Computed values

Task: estimate the optB88-vdW//r2SCAN+rVV10 result for the reaction [C7H5O2]* + HfCl4 → Cl* + [C7H5O2]HfCl3* at a full inhibitor layer of benzoic acid (bound by PhCOOH → C7H5O2* + ½ H2; 5.4 per nm²), less one molecule per cell, on Cu (111), bare (simulation cell cross-section 1.48 nm²) (remark: not checked against measurements).
Answer: reaction energy with the products still adsorbed, referenced to the separated reactants -0.90 eV